Computed values

Task: estimate the r²SCAN+rVV10 result for the (100) surface of MgBiY3Se3 in Pm-3m, cubic.
Answer: surface energy 0.5 J/m2

Task: estimate the r²SCAN result for the (100) surface of Pb2Te7O16 in C2.
Answer: surface energy 0.3 J/m2

Task: estimate the r²SCAN result for the (021) surface of AlIn3Au2Pt2Mg4Li4 in Cmm2, orthorhombic.
Answer: surface energy 0.9 J/m2

Q: What does r²SCAN give for the (001) surface of V2NbSi in P4_2/mmc, tetragonal?
A: The surface energy is 2.2 J/m2.

Q: What does r²SCAN give for the (310) surface of Nb2BeSiO8 in I-4m2, tetragonal?
A: The surface energy is 1.2 J/m2.

Task: estimate the r²SCAN result for the (211) surface of pyrite-type FeSe2 (no spin) (remark: may be polar).
Answer: surface energy 1.1 J/m2

Task: estimate the r²SCAN result for the (100) surface of Sn3As4 in P-43m, cubic.
Answer: surface energy 0.4 J/m2

Q: What does r²SCAN give for the (001) surface of ScPtCd in Cmcm?
A: The surface energy is 1.2 J/m2.

Task: estimate the r²SCAN result for the (10-10) surface of Zn2GaO2N in P63mc.
Answer: surface energy 1.4 J/m2

Task: estimate the r²SCAN+rVV10 result for the (100) surface of La4GeSe3 in Pm-3m, cubic.
Answer: surface energy 0.8 J/m2

Task: estimate the r²SCAN+rVV10 result for the (0001) surface of Bi2BeCs4 in R-3m, rhombohedral.
Answer: surface energy 0.2 J/m2

Task: estimate the r²SCAN result for the (100) surface of ZnGeN2 in Pca2_1, orthorhombic.
Answer: surface energy 2.1 J/m2

Q: What does r²SCAN give for the (211) surface of ZnAs2 in I4_122, tetragonal?
A: The surface energy is 0.5 J/m2.

Task: estimate the r²SCAN result for the (111) surface of VF2 in Pbcn, orthorhombic.
Answer: surface energy 0.9 J/m2

Q: What does r²SCAN give for the (10-11) surface of SrLiPO4 in P31c, trigonal?
A: The surface energy is 0.8 J/m2.

Q: What does r²SCAN give for the (101) surface of GeBr2 in P42/mnm (remark: perhaps lowered by a distortion)?
A: The surface energy is 0.1 J/m2.